| Compound | Symmetry | System | Theory | Remark | Mean distance from the Tl site to its 4 nearest neighbours [Å] |
|---|---|---|---|---|---|
| InTl4AlSb6 | Cm | - | DFT (PBE) | - | 2.922 |
| Ga2S3TeTl2 | - | freestanding sheet | DFT (PBE) | doubtful | 2.741 |